crystal; system; theory; remark; ΔE_ads (negative means binding) [eV]
NH3 adsorbed on hydroxylated wurtzite ZnO(10-10), with 3.0 terminal OH, 3.0 bridging OH and 3.0 H2O per nm²; coverage 0.75 per nm², intact; RPBE-D3//r²SCAN+rVV10; not checked against measurements; -0.48